- KTl2Br3 in Immm, No. 71: PBEsol heat of formation -1.21 eV/atom
- ScZr2N3 in P-3m1, No. 164: r2SCAN electronic density of states near the Fermi level (within about 0.2 eV) 0.258 states/eV per atom
- Ru2RhCo3 in P3m1, (11-20) surface, 7.9 Å film: r2SCAN electronic density of states near the Fermi level (within about 0.2 eV) 0.932 states/eV per atom, spin polarisation near the Fermi level -25.95 %, maximum spin magnetic moment on a single atom 2.166 μ_B
- BaSc2Pt2 in I4/mmm, neutral Sc vacancy, 25-atom cell: HSE06 electronic density of states near the Fermi level (within about 0.4 eV) 0.488 states/eV per atom
- AuCu5Ga2 in I4/mmm, No. 139, Ni replacing Cu (next to 8 Cu and 4 Ga), 1 out of 20: HSE12 electronic density of states near the Fermi level (within about 0.4 eV) 0.215 states/eV per atom
- Cd4FeOTe4 in I-4, No. 82: r2SCAN heat of formation -0.51 eV/atom
- RuIr2Co in P4/mmm, No. 123: MACE-MPA-0 (machine-learned potential) mean atomic volume 13.6 Å3/atom
- Ba3Fe2SnO9 in P-3m1: LDA total magnetic moment per atom 0.52 μB per atom
- W4MoS6Te4, Cl substituting for S (site 2 of 6) in a sheet, 1 in 18: r2SCAN (remark: doubtful: the run may have ended in a false, metastable or unconverged electronic or spin state) net spin magnetisation per cell 0.000 μ_B, maximum spin magnetic moment on a single atom 0.000 μ_B
- TiRu2NiAlSi in I4mm, No. 107: PET-OMat-S (machine-learned potential) Voigt–Reuss–Hill shear modulus 91.14 GPa, Hill-averaged Young's modulus 237.7 GPa, highest Gamma-point phonon wavenumber of the calculated cell 410.9 cm⁻¹, energy relative to the composition-weighted average of TiRu2NiAl2 and TiRu2NiSi2 in their P4mm forms -28.93 meV/atom, isotropic Poisson ratio (VRH) 0.304, polycrystalline longitudinal sound velocity 6.502 km s⁻¹
- ScBiGa4Al2N8 in Pm, No. 6: MACE-MPA-0 (machine-learned potential) heat of formation -0.66 eV/atom
- Mg3Hf2TaN6 in C2/m, No. 12, (100) face, 6.6 Å slab: PBEsol electron work function 2.39 eV
- HfZr5GaSb2 in Amm2, No. 38: r2SCAN mean Zr–neighbor distance (11 nearest neighbors) 3.164 angstrom
- CoI3 in C2/m, sheet, 1 layer: revTPSS calculated min. direct gap 0.984 eV
- Pt4Ni5PdCu2 in I4mm: PBEsol density 14.41 g/cm^3, average nearest-neighbor distance 2.543 angstrom, lattice constant a 3.773 angstrom, lattice constant c 21.16 angstrom, mean Pd–neighbor distance (12 nearest neighbors) 2.641 angstrom, mean Ni–neighbor distance (12 nearest neighbors) 2.606 angstrom
- Rb2As2SSe3 in P1, No. 1, Ge replacing As (site 1 of 2), 1 out of 8: r2SCAN50 calculated largest energy gap near the Fermi level 3.637 eV, calculated energy of the lowest unoccupied state relative to the highest occupied state 3.637 eV, net spin magnetisation per cell 1 μ_B, maximum spin magnetic moment on a single atom 0.210 μ_B